the nickel disilicide/indium phosphide (110) metal-semiconductor junction was studied in DFT (r2SCAN), where its γ_int equals 0.93 J/m2.